DFT results

r2SCAN predicts that a (109) slab of Ti-Ag-Al compound TiAg6Al2 (I4/mmm) has a surface energy of 1.12 J/m².

r2SCAN gives the (10-12) surface of hexagonal diamond Si (P63/mmc) a surface energy of 1.69 J/m². Experimentally, Si (Fd-3m) has a surface energy of 1.23 J/m² ({111} implied).

r2SCAN gives a (001) slab of Y-Ni-Sn compound YNiSn3 (I4/mmm) (NSP calculation) a surface energy of 1.02 J/m².

r2SCAN+rVV10 gives a (011) slab of Ce-Ni compound CeNi3 (Pmma) (NSP calculation) a surface energy of 1.85 J/m².

r2SCAN gives a (11-1) slab of AlAs2RbS5 (P1) a surface energy of 0.33 J/m².

r2SCAN gives the (107) surface of Lu3Y4Pd4 (I4/mmm) a surface energy of 1.24 J/m².

r2SCAN predicts that a (100) slab of Sc-Mg compound ScMg3 (Pm-3m) has a surface energy of 0.98 J/m².

r2SCAN gives a (11-20) slab of barium zinc oxide (Ba3ZnO4) (R-3c) a surface energy of 0.75 J/m².

r2SCAN predicts that a (01-12) slab of BaO6PbScTa (R3m) has a surface energy of 1.05 J/m².

r2SCAN gives a (100) slab of orthorhombic magnesium silicon nitride a surface energy of 2.10 J/m².

r2SCAN predicts that the (-311) surface of Ti4N5 (P-1) has a surface energy of 1.28 J/m².

r2SCAN+rVV10 gives a (3-1-21) slab of I12Mg7Te (R-3) a surface energy of 0.25 J/m².